DFT results

HFeSe2 (Pnnm), Mg substituting for Fe, under +0.8% of biaxial strain in the (001) plane (on the ordered crystal's own axes), 12.5% Mg
functional: DFT (PBEsol)
remark: doubtful: the average over energy may be far from the value at the Fermi level itself, and can even change the other way
density of states N(E) averaged over approximately E$_{F}$ ± 0.4 eV: 0.585 states/eV per atom
spin polarisation in the vicinity of the Fermi level: -20.10 %